Calculated properties

Within r2SCAN meta-GGA, lithium niobite (LiNbO₂) (P6₃/mmc, #194) (-3% strain applied along the [11̄00] axis) is found to have a mean electron effective mass of 1.33 m_e. Within MS-B86bl, RbBaAs (P-62m) is found to have a mean electron effective mass of 0.20 m_e. C₁₀H₆S₂ (P1̄, #2) was studied in HSE06+D3, where its mean electron effective mass equals 1.54 m_e. Within r2SCAN meta-GGA, CdHg₄MgS₆ (Cm, #8) (-0.8% strain applied along the [100] axis) is found to have a mean electron effective mass of 0.10 m_e. Within DFT-LDA, ordered Mo₀.₇₅W₀.₂₅O₃ (Cm, #8) (+3% biaxial strain parallel to (001), zero out-of-plane strain) (remark: doubtful) is found to have a mean electron effective mass of 1.24 m_e. lithium oxide (Li₂O) (Pnma, #62) (at 8 gigapascals) was studied in MVS, where its mean electron effective mass equals 1.04 m_e. I₂SeSr₂ (R3̄m, #166) was studied in LDA (VWN), where its mean electron effective mass equals 0.77 m_e. Within GLLB-SC, CaAsP (Pna21) is found to have a mean electron effective mass of 0.88 m_e. O₆SnSrTi₂ (R3, #146) was studied in DFT-LDA (remark: doubtful), where its mean electron effective mass equals 3.69 m_e. Within DFT (PBEsol), CdGaN₃Si (Cc, #9) is found to have a mean electron effective mass of 0.26 m_e. C11H15AgCl2N2O2 (P1) was studied in r2SCAN+D3(BJ) (remark: doubtful), where its mean electron effective mass equals 5.87 m_e. BiCu₂O₂Se₂Y (Cmm2, #35) (Cmm2 ordering) was studied in DFT (PBEsol), where its mean electron effective mass equals 0.49 m_e.